| Crystal | Symmetry | Theory | Result |
|---|---|---|---|
| Zr4Ir2N | Fd-3m | r2SCAN | bulk modulus 196 GPa |
| MnVSb2O8 | Cmmm | r2SCAN+U | hole mass (along b) 6.4 m_e; hole mass (along a) 7.0 m_e; hole mass (along c) 16 m_e |
| Sr3Ge5 | P-62m | r2SCAN | energy of formation -0.59 eV per atom |
| W11MoO36 | Pmmm | r2SCAN | nearest neighbours (Mo–O) 1.90 Å; nearest neighbours (W–O) 1.90 Å |
| Fe2Ni9Sn | P4/mmm | r2SCAN | log moment slope with log volume 0.50; hydrostatic bulk modulus 200 GPa |
| YbIn2Se4 | Cccm | r2SCAN+rVV10 | elastic constant (C11) 115 GPa; elastic constant (C12) 22.0 GPa; elastic constant (C13) 24.3 GPa; elastic constant (C22) 56.5 GPa; elastic constant (C23) 21.1 GPa; elastic constant (C33) 70.7 GPa |
| Y2CuGe4 | Amm2 | r2SCAN | width of hyperbolic range 0.00 eV; mean interband ε2 from 800 to 2500 nm 33 |
| Ba2PdO2F2 | I4/mmm | r2SCAN | unscreened plasma energy of free electrons 2.04 eV; least unscreened plasma energy over polarisations 0.02 eV; lowest plasmon 1.00 eV; interband onset 1.13 eV; width of clear window above plasmon 0.13 eV; sunlight absorbed by an opaque piece 82 % |
| KAgMnI4 | I-4 | r2SCAN+U+rVV10 | energy of formation -0.86 eV per atom |
| BaCu4Sb2 | R-3m | r2SCAN | reflectance (450 nm) 46 %; reflectance (550 nm) 46 %; reflectance (633 nm) 44 %; reflectance (650 nm) 44 % |
| Sr2Pt2Sn3 | C2/m | r2SCAN | absorption of a small sphere in water (400 to 700 nm) 21 μm²/μm³; absorption of a small sphere in water (700 to 1350 nm) 5.9 μm²/μm³ |
| Sc2Ir3Zn | P-3m1 | r2SCAN | bulk modulus 190 GPa |